Calculated properties

r2SCAN gives TiFeGe (titanium iron germanide) [I4/mmm, No. 139] a net magnetic moment of 0.8 μB/atom.

r2SCAN gives intermetallic NiRhIr₆ [P4/mmm, No. 123] a net magnetic moment of 0.0 μB/atom.

r2SCAN predicts that intermetallic Ni₅Pd₄Cu₂ [P1̄, No. 2] has a net magnetic moment of 0.4 μB/atom.

r2SCAN+rVV10 gives CaLa₂P (calcium lanthanum phosphide) [R3̄m, No. 166] a net magnetic moment of 0.0 μB/atom.

r2SCAN+rVV10 gives Tl₂CuCdBr₆ (thallium copper cadmium bromide) [I4/m, No. 87] a net magnetic moment of 0.0 μB/atom.

r2SCAN+rVV10 gives Cs₃PdS₂ (cesium palladium sulfide) [R3̄c, No. 167] a net magnetic moment of 0.2 μB/atom.

r2SCAN gives intermetallic ZrAu₂ [I4/mmm, No. 139] a net magnetic moment of 0.0 μB/atom.

r2SCAN gives ZnMnCr₄S₈ (zinc manganese chromium sulfide) [F4̄3m, No. 216] a net magnetic moment of 0.5 μB/atom.

r2SCAN+rVV10 predicts that 1T-VS₂ has a net magnetic moment of 0.3 μB/atom.

r2SCAN+U gives cubic CaMn₇O₁₂ a net magnetic moment of 1.4 μB/atom.

r2SCAN predicts that LaHfGe (lanthanum hafnium germanide) [I4/mmm, No. 139] has a net magnetic moment of 0.5 μB/atom.

r2SCAN predicts that intermetallic Sc₃CoRu₂ [P4/mmm, No. 123] has a net magnetic moment of 0.0 μB/atom.

r2SCAN predicts that hexagonal Y₂Ni₁₇ has a net magnetic moment of 0.5 μB/atom. Experiment gives it a saturation moment per atom of 0.242 μB (magnetic measurement).

r2SCAN gives K₄Eu₂UGe₄O₁₆ [P1̄, No. 2] a net magnetic moment of 0.4 μB/atom.

r2SCAN gives TaFeZn [R-3m] a net magnetic moment of 0.0 μB/atom.

r2SCAN gives intermetallic TiNb₃Ru₄ [P4/mmm, No. 123] a net magnetic moment of 0.0 μB/atom.